Simulation summary

Compound	Symmetry	System	Functional	Remark	Net magnetic moment [μB per atom]
Co3Pt2Ni4	-	(100) film, about 11 Å thick (on the ordered crystal's own axes), with Ru for the outermost Ni	DFT-HSE06	-	1.29
ZrCoPt2	-	film, in (100) orientation,, ~8 Å slab cut parallel to {110} of the tetragonal parent structure, with Ni occupying the outermost Co sites	DFT-PBEsol	-	0.13
CeAl2Ge2	P-3m1	-	BEEF-vdW	-	0.22
Cr2Pd2C	R-3m	(10-11) face, 9.6-Å-thick slab	DFT-r2SCAN	doubtful	0.57
Pb2FeBiO6	C2/m	(010) face, 8.5-Å-thick slab	DFT-PBEsol	not the ground state	0.36
CoPt2Ni3	P-3m1	(10-10) surface, 4.6 Å film	HSE12s	doubtful: the run may have ended in a false, metastable or unconverged electronic or spin state	0.97
Fe2PdAl2B2	Cmmm	(100) face, 7.2-Å-thick slab	DFT-HSE06	-	0.65
PtNi5	P4/mmm	(110) face, 3.6-Å-thick slab	DFT-PBEsol	-	0.67